Q: What does r²SCAN give for trigonal Fe5Hf3Mn3Ta [P3m1, #156]?
A: The ρ is 11.14 g/cc, the formation energy with respect to competing phases is 61 meV/atom, the cohesive energy is 5.15 eV/atom and the total DOS at the Fermi energy is 0.50 per eV per atom.

Q: What does optB86b-vdW give for monoclinic HfTe3 [P21/m, #11]?
A: The ρ is 8.10 g/cc, the formation energy with respect to competing phases is -8 meV/atom and the total DOS at the Fermi energy is 0.34 per eV per atom.

Q: What does r²SCAN give for rhombohedral O8V2Zn3 [R-3m, #166]?
A: The ρ is 4.93 g/cc and the cohesive energy is 4.94 eV/atom.
When O8V2Zn3 (Cmce) is measured, the density is 5000 kg/m³.

Q: What does r²SCAN give for orthorhombic LiO4Re [Cmcm, #63]?
A: The ρ is 5.35 g/cc, the formation energy with respect to competing phases is 11 meV/atom and the cohesive energy is 5.40 eV/atom.
In experiments on LiO4Re (phase not stated), the density is 4.61 g/cm³.

Q: What does r2SCAN+rVV10 give for hexagonal GeTa2Te2Tl [P63/mmc, #194]?
A: The ρ is 9.98 g/cc, the cohesive energy is 4.88 eV/atom and the total DOS at the Fermi energy is 0.509 per eV per atom.

Q: What does r²SCAN give for Sc3Zr2CN4 [R-3m]?
A: The ρ is 5.39 g/cc, the formation energy with respect to competing phases is 12 meV/atom, the cohesive energy is 6.95 eV/atom and the total DOS at the Fermi energy is 0.12 per eV per atom.

Q: What does r²SCAN give for Ni6PtGe [P4/mmm]?
A: The ρ is 11.22 g/cc, the formation energy with respect to competing phases is 49 meV/atom, the cohesive energy is 4.78 eV/atom and the total DOS at the Fermi energy is 1.34 per eV per atom.

Q: What does r²SCAN give for monoclinic Hf5In5Ru8 [C2/m, #12]?
A: The ρ is 11.75 g/cc, the formation energy with respect to competing phases is 75 meV/atom, the cohesive energy is 5.75 eV/atom and the total DOS at the Fermi energy is 0.34 per eV per atom.

Q: What does r²SCAN give for orthorhombic CuNSc3Zn2 [Imma, #74]?
A: The ρ is 5.41 g/cc, the formation energy with respect to competing phases is 14 meV/atom, the cohesive energy is 4.26 eV/atom and the total DOS at the Fermi energy is 0.60 per eV per atom.

Q: What does r2SCAN+U give for Sc2VO5 [P1]?
A: The ρ is 4.16 g/cc and the formation energy with respect to competing phases is -3 meV/atom.

Q: What does r²SCAN give for hexagonal Ba2NbO6Zr [P-6m2, #187]?
A: The ρ is 6.06 g/cc, the formation energy with respect to competing phases is 109 meV/atom and the cohesive energy is 6.57 eV/atom.

Task: estimate the r2SCAN+rVV10 result for orthorhombic Cd2Cs2MgTe4 [Ibam, #72].
Answer: ρ 5.03 g/cc, formation energy with respect to competing phases 1 meV/atom and cohesive energy 2.77 eV/atom

Task: estimate the r²SCAN result for hexagonal CaMn6Sn6 [P6/mmm, #191].
Answer: ρ 7.02 g/cc, formation energy with respect to competing phases 10 meV/atom, cohesive energy 3.32 eV/atom and total DOS at the Fermi energy 0.42 per eV per atom

Task: estimate the r²SCAN result for hexagonal Mo4S7Se [P63mc, #186].
Answer: ρ 4.91 g/cc, formation energy with respect to competing phases 1 meV/atom and cohesive energy 4.74 eV/atom

Q: What does r²SCAN give for rhombohedral CeO4Th [R-3m, #166]?
A: The ρ is 8.59 g/cc, the formation energy with respect to competing phases is 7 meV/atom and the cohesive energy is 7.50 eV/atom.

Task: estimate the r2SCAN+rVV10 result for tetragonal AgBeCuSiTe4 [I-4, #82].
Answer: ρ 5.71 g/cc, formation energy with respect to competing phases 13 meV/atom and cohesive energy 3.43 eV/atom